According to DFT-r2SCAN, H at the Σ7(321)[-111] symmetric tilt GB in fcc Ir (interstitial, 1.21 solute atoms per nm²) has a closest H-Ir approach of 1.73 Å, a hydrogen solute charge by Bader partitioning of -0.04 e and an increase in normal expansion over the pure, solute-free grain boundary of 0.03 Å.